Formula	Space group	Functional	Remark	Mixing energy relative to ZnO and CdO in the F4̄3m structure [meV atom⁻¹]
ZnCdO2	P-4m2	WC	-	20.17
ZnCd3O4	P-43m	HSE06	doubtful: it includes the strain energy of another functional's geometry	17.14